| formula | case | functional | remark | O K-edge absorption threshold (taken at a cross-section of 0.25 Mb) [eV] | absorption-weighted mean photon energy ⟨E⟩ at the O K edge from 528 to 548 eV [eV] | O K-edge XANES peak energy (peak 1 of 3) [eV] | photon energy of O K-edge absorption peak 2 of 3 [eV] | oxygen K-edge NEXAFS peak position (3rd peak out of 3) [eV] |
|---|---|---|---|---|---|---|---|---|
| low-density a-InGaZnO4 (ρ = 4.75 g/cm³) | O atom (neighbours Ga at 1.88 Å (which has 4 O), Ga at 1.91 Å (4 O), In at 2.29 Å (5 O); 2.28 Å from the defect) at an O vacancy (charge +2; the missing O was bonded to 2 In and 1 Ga; nearest metals In at 1.9 Å, In at 2.5 Å, Ga at 2.7 Å, Ga at 3.4 Å and In at 3.8 Å), 1 eV broadening, energy scale calibrated to ZnO's measured peak | LAK with a full core hole on r²SCAN geometries | such values missed their lab check; a learned potential made the glass | 531.55 | 538.05 | 532.6 | 534.3 | 537.7 |